Computed values

r2SCAN+rVV10 run on single Ta atom on freestanding 1T-PtS2 monolayer with one S vacancy in the top S layer, where it lands from below (remark: this method missed its lab check) finished: height above the sheet's mid-plane = -2.13 Å
r2SCAN+rVV10 run on Fe adatom on a free-standing 1H-MoS2 monolayer with a nearest-neighbour S divacancy in the top layer, at the transition state for passing through finished: height above the sheet's mid-plane = 0.20 Å, Bader charge of Fe = 0.37 e, Hirshfeld moment of Fe = 1.06 μB, net spin moment = 0 μB, shortest Fe-S distance = 2.25 Å, shortest Fe-Mo distance = 2.27 Å
r2SCAN+rVV10 run on isolated Bi atom on defective free-standing ML 1H-MoSe2 (one V_Se, upper Se sublayer), at the transition state for passing through (remark: the saddle is unconfirmed) finished: height above the sheet's mid-plane = -1.72 Å, Bader charge of Bi = 0.45 e, Hirshfeld moment of Bi = 0.03 μB, net spin moment = 1 μB, shortest Bi-Se distance = 2.55 Å, shortest Bi-Mo distance = 2.77 Å
r2SCAN+rVV10 run on one Cu atom on free-standing monolayer 1T-PtSe2 with one Pt vacancy, where it lands from above (remark: this method missed its lab check) finished: height above the sheet's mid-plane = 2.42 Å